First-principles data

crystal & space group & case & method & strain-induced change in total energy [meV atom⁻¹] & ⟨σ_∥⟩ (tension positive) [GPa] \\
\hline
V2NiAl2B2 & #65 & -3% biaxial strain in (001), no Poisson relaxation & MACE-MPA-0 (machine-learned potential) & 28.29 & -14.73 \\